{"compound": "In/Y co-substituted wurtzite AlN with cation-site fractions of 4.17% In and 4.17% Y", "system": "stress-free, one quasi-random Al44In2Y2N48 cell", "method": "LDA", "remark": "not checked against measurements", "lattice constant a [Å]": 3.135, "lattice constant c [Å]": 4.997}
{"compound": "Be/Si co-substituted wurtzite GaN with cation-site fractions of 25% Be and 25% Si", "system": "stress-free, one quasi-random Ga24Be12Si12N48 cell", "method": "r2SCAN+rVV10", "remark": "not checked against measurements", "lattice constant a [Å]": 3.034, "lattice constant c [Å]": 4.934}
{"compound": "rutile-based superlattice of TiO2 and SiO2 layered parallel to the (100) plane", "system": "1 and 3 cation planes in turn, stress-free, space group P2/m, the ideal rutile cell's axes", "method": "r2SCAN+rVV10", "remark": "not checked against measurements", "lattice constant a [Å]": 4.316, "lattice constant b [Å]": 4.276, "lattice constant c [Å]": 2.727, "volume per formula unit [Å³]": 25.16, "largest deviation of a cell angle from 90° [degrees]": 0.1}
{"compound": "Y/V co-substituted Pca2₁ ZrO2 (Y on 3.12% of cation sites, V on 3.12% of cation sites)", "system": "stress-free, one quasi-random Zr30YVO64 cell", "method": "LDA", "remark": "not checked against measurements", "lattice constant a [Å]": 5.227, "lattice constant b [Å]": 5.016, "lattice constant c [Å]": 5.036}